First-principles data

DFT-PBE predicts that a (0 0 1) slab of karrooite (magnesium dititanate) (5.0 Å thick) (remark: doubtful: it includes the strain energy of another functional's geometry) has a surface energy of 1.10 J/m^2.
PBE+D3(BJ) predicts that a neutral Ge self-interstitial (Ge_i) in SnGeSSe3 [No. 156] (calculated in a cell of 24 atoms) has a displacement d_max of the most displaced host atom of 0.305 Å.
DFT-PBEsol gives a HZO(0 1 0) slab [No. 11] (7.2 Å thick) an ionization potential (IP) of 5.99 eV.
DFT-PBE gives Fe3Cu [No. 221] (remark: doubtful: it includes the strain energy of another functional's geometry) an enthalpy of mixing ΔH_mix with respect to pure Fm-3m copper and Fm-3m iron of 20.34 meV/atom.
PET-OMat-S (machine-learned potential) gives a neutral vacancy on the Sb sublattice (V_Sb) in SnBiSbTe4 [No. 160] (pure-element reservoirs, 28-atom supercell) (remark: doubtful: it includes the strain energy of another functional's geometry) a formation energy of 1.00 eV.
DFT (LDA) predicts that calcite-type SrCO3 [R-3c] has a computed width of the largest electronic gap close to EF of 4.479 eV and a computed highest occupied to lowest unoccupied eigenvalue gap of 4.479 eV.
DFT-PBEsol gives K2TaSbO6 [No. 225] a computed width of the largest electronic gap close to EF of 2.633 eV and a computed highest occupied to lowest unoccupied eigenvalue gap of 2.633 eV.
DFT-r2SCAN gives an α-potassium bifluoride(1 0 0) slab (8.4 Å thick) a film thickness measured between the outermost atomic centers of 7.065 Å and a shortest interatomic contact of 1.068 Å.